Calculated properties

At the r²SCAN, for the best-conducting or the mean polarisation level, Y3CBi in Cmmm (remark: above a zero of ε1 at 1.07 eV that is too damped to count) shows a lowest plasmon excitation energy (polarization-averaged or polarized along the best-conducting direction) of 14.87 eV. At the r²SCAN+rVV10, for the best-conducting or the mean polarisation level, Au2 Ca1 in No. 74 (remark: above a zero of ε1 at 1.68 eV that is too damped to count) shows a lowest plasmon excitation energy (polarization-averaged or polarized along the best-conducting direction) of 8.23 eV. At the r²SCAN+rVV10, for the best-conducting or the mean polarisation level, Al2 Nb1 Ti3 in No. 164 (remark: above a zero of ε1 at 0.80 eV that is too damped to count) shows a lowest plasmon excitation energy (polarization-averaged or polarized along the best-conducting direction) of 6.62 eV. According to r²SCAN+rVV10, for the best-conducting or the mean polarisation, Cu3 Si1 Te4 in No. 121 (remark: above a zero of ε1 at 1.22 eV that is too damped to count) has a lowest plasmon excitation energy (polarization-averaged or polarized along the best-conducting direction) of 16.11 eV. At the r²SCAN, for the best-conducting or the mean polarisation level, CaRuGe in P4/nmm (remark: above a zero of ε1 at 0.45 eV that is too damped to count) shows a lowest plasmon excitation energy (polarization-averaged or polarized along the best-conducting direction) of 5.97 eV. According to r²SCAN, for the best-conducting or the mean polarisation, Li4 Pd3 in No. 139 has a lowest plasmon excitation energy (polarization-averaged or polarized along the best-conducting direction) of 7.23 eV. At the r²SCAN, for the best-conducting or the mean polarisation level, TaCoB2 in Pnma (remark: above a zero of ε1 at 0.14 eV that is too damped to count) shows a lowest plasmon excitation energy (polarization-averaged or polarized along the best-conducting direction) of 23.41 eV. According to r²SCAN, for the best-conducting or the mean polarisation, Ti3BiTe in P21/m has a lowest plasmon excitation energy (polarization-averaged or polarized along the best-conducting direction) of 17.26 eV. According to r²SCAN, for the best-conducting or the mean polarisation, Hg5 Nd2 in No. 72 has a lowest plasmon excitation energy (polarization-averaged or polarized along the best-conducting direction) of 11.38 eV. At the r²SCAN, for the best-conducting or the mean polarisation level, Hf1 Pd1 in No. 63 (remark: above a zero of ε1 at 0.44 eV that is too damped to count) shows a lowest plasmon excitation energy (polarization-averaged or polarized along the best-conducting direction) of 12.86 eV. At the r²SCAN, for the best-conducting or the mean polarisation level, Mg1 Pd2 Sn2 in No. 164 (remark: above a zero of ε1 at 1.39 eV that is too damped to count) shows a lowest plasmon excitation energy (polarization-averaged or polarized along the best-conducting direction) of 12.53 eV. According to r²SCAN, for the best-conducting or the mean polarisation, WC-type MoN in P-6m2 (remark: above a zero of ε1 at 2.60 eV that is too damped to count) has a lowest plasmon excitation energy (polarization-averaged or polarized along the best-conducting direction) of 13.40 eV.